DFT results

orthorhombic Ca<sub>2</sub>MoCuN<sub>2</sub> [Pmmm] / r2SCAN / E<sub>f</sub>: -0.38 eV atom⁻¹
tetragonal TiRu<sub>2</sub>Ni [P4/mmm] / RPA@r²SCAN / E<sub>f</sub>: -0.27 eV atom⁻¹
orthorhombic TiFeB<sub>2</sub> [Amm2] / HSE06 / E<sub>f</sub>: -0.59 eV atom⁻¹
orthorhombic Fr<sub>2</sub>SeS<sub>2</sub> [Cmc2<sub>1</sub>] / LDA+SOC (remark: doubtful: it includes the strain energy of another functional's geometry) / E<sub>f</sub>: -0.84 eV atom⁻¹
cubic YScAgIn [F-43m] / LDA (remark: doubtful: it includes the strain energy of another functional's geometry) / E<sub>f</sub>: -0.42 eV atom⁻¹
ScHfN2 [R-3m] / SG4 / E<sub>f</sub>: -2.02 eV atom⁻¹
tetragonal MoInZn<sub>2</sub> [P4/mmm] / HSE06 (remark: doubtful: it includes the strain energy of another functional's geometry) / E<sub>f</sub>: 0.25 eV atom⁻¹
orthorhombic MgZn<sub>2</sub>O<sub>3</sub> [Immm] / TM (remark: doubtful: it includes the strain energy of another functional's geometry) / E<sub>f</sub>: -1.89 eV atom⁻¹
Ti2InP [P63/mmc] / MACE-MPA-0 (machine-learned potential) / E<sub>f</sub>: -0.69 eV atom⁻¹
monoclinic Cu<sub>3</sub>Ni<sub>2</sub> [C2/m] / rev-vdW-DF2 (remark: doubtful: it includes the strain energy of another functional's geometry) / E<sub>f</sub>: 0.07 eV atom⁻¹
cubic Ag<sub>3</sub>SO<sub>4</sub>F [P-43m] / HSE06 / E<sub>f</sub>: -1.03 eV atom⁻¹
tetragonal Hf<sub>2</sub>Si<sub>3</sub>C<sub>5</sub> [I-4m2] / LDA / E<sub>f</sub>: -0.10 eV atom⁻¹
YCu2As2 [P-3m1] / PET-OMat-S (machine-learned potential) / E<sub>f</sub>: -0.60 eV atom⁻¹
hexagonal TaZn<sub>3</sub> [P-6m2] / HSE06 (remark: doubtful: it includes the strain energy of another functional's geometry) / E<sub>f</sub>: 0.05 eV atom⁻¹
rhombohedral Mg<sub>2</sub>Cd<sub>5</sub>S<sub>7</sub> [R3m] / MACE-MPA-0 (machine-learned potential) / E<sub>f</sub>: -0.86 eV atom⁻¹
monoclinic Bi<sub>3</sub>AsS<sub>2</sub>Se<sub>4</sub> [Cm] / rVV10 / E<sub>f</sub>: -0.35 eV atom⁻¹
GeSb2Te4 [R3m] / r²SCAN+rVV10+SOC / E<sub>f</sub>: -0.09 eV atom⁻¹; vs experiment: GeSb2Te4 (layered tetradymite-like, R-3m): formation enthalpy = -79.14 kJ/mol (298 K, silver-saturated, extrapolated from 455-505 K, EMF of galvanic cells)
monoclinic Rb<sub>3</sub>GaP<sub>2</sub>O<sub>8</sub> [C2/m] / LDA (remark: doubtful: it includes the strain energy of another functional's geometry) / E<sub>f</sub>: -2.51 eV atom⁻¹
tetragonal CaZrIr<sub>2</sub> [P4/mmm] / r²SCAN+rVV10 (remark: doubtful: it includes the strain energy of another functional's geometry) / E<sub>f</sub>: -0.72 eV atom⁻¹
triclinic Cs<sub>2</sub>S<sub>2</sub>O<sub>5</sub> [P1] / r2SCAN / E<sub>f</sub>: -1.65 eV atom⁻¹; vs experiment: Cs2S2O5 (phase not stated): formation enthalpy = -1521 kJ/mol (298 K)
monoclinic Cu<sub>3</sub>Sn<sub>4</sub> [C2/m] / HSE06 / E<sub>f</sub>: 0.02 eV atom⁻¹
NbW2S4Te2 [Cm] / r²SCAN+D3(BJ) / E<sub>f</sub>: -0.79 eV atom⁻¹
trigonal Ca<sub>2</sub>Au<sub>3</sub> [P-3m1] / LDA (remark: doubtful: it includes the strain energy of another functional's geometry) / E<sub>f</sub>: -0.60 eV atom⁻¹
K2PdF3Br [Amm2] / HSE06 (remark: doubtful: it includes the strain energy of another functional's geometry) / E<sub>f</sub>: -2.07 eV atom⁻¹